Co3 Mn2 in #166 | r2SCAN | computed energy band gap: 0.0 eV
Fe1 Li2 O12 P4 in #5 | HSE06 | computed energy band gap: 4.3 eV
Na9Li4Fe3Zr3Ti5O27 in P3 | HSE06 | computed energy band gap: 3.2 eV
B2 O3 in #60 | r²SCAN0 | computed energy band gap: 11.9 eV [experimental value: B2 O3 (α, hexagonal, P3121): band gap = 9.0 eV]